Calculated properties

optB86b-vdW predicts that Rh₂Co₄Ni intermetallic (Imm2, no. 44) (biaxially strained by -2.4% in the (100) plane) has a net spin moment of 1.06 μB per atom. hybrid DFT (HSE06) predicts that Pb2CuTeO6 (I4/m) (+2% biaxial strain in the (001) plane) has a net spin moment of 0.10 μB per atom. PW91 gives Co (cobalt metal) (Fm-3m, no. 225) a net spin moment of 1.61 μB per atom. In the lab, Co (Fm-3m) shows a saturation moment per atom of 1.753 μB (fcc, 0 K). DFT (PBEsol) predicts that zirconium iron bismuth telluride (Zr₂FeBiTe₂) (P-4m2, no. 115) (under biaxial strain of +3% in the (001) plane, other dimensions fixed) has a net spin moment of 0.35 μB per atom. DFT (PBE) gives Fe3PtNi2 (C2/m) (+2% biaxial strain in the (001) plane) a net spin moment of 1.63 μB per atom. DFT (PBEsol) gives lead nickel oxide (PbNi₂O₃) (Cmmm, no. 65) a net spin moment of 0.10 μB per atom. DFT (r2SCAN) predicts that BeMn₂S₂Se (P3m1, no. 156) (same cell size and shape as BeZn₂S₂Se) has a net spin moment of 1.66 μB per atom. DFT (PBE) gives mercury manganese telluride (HgMnTe₂) (P-4m2, no. 115) (biaxially strained by +1.5% in the (001) plane) a net spin moment of 0.00 μB per atom.